DFT (PBE) run on W2CsN6 (space group Fd-3m) finished: volume = 17.2 Å^3/atom
PET-OMat-S (machine-learned potential) run on Cd2BeS2Se (space group P3m1) finished: volume = 23.1 Å^3/atom
SCAN run on AlGaO3 (space group I4/mcm) finished: conduction-band effective mass = 0.21 m0
PET-OMAD-S (machine-learned potential) run on Al3In3PAs5 (space group P3m1), +1.5% (0001) biaxial strain finished: strain energy = 4.369 meV atom⁻¹, average in-plane stress (σ_xx + σ_yy)/2 (tensile > 0) = 1.832 GPa
DFT (PBEsol) run on ordered AlAs0.5Sb0.5 (space group P-4m2) finished: volume = 25.9 Å^3/atom
DFT-LDA run on W3ReO12 (space group Cm), at 5 GPa finished: near-Fermi-level density of states (DOS, window half-width ≈ 0.4 eV) = 0.117 states/eV per atom
PET-OMAD-S (machine-learned potential) run on VZrN2 (space group R-3m) finished: volume = 10.1 Å^3/atom
DFT (PBE) run on TaAlO4 (space group R-3m) finished: formation energy = -2.48 eV atom⁻¹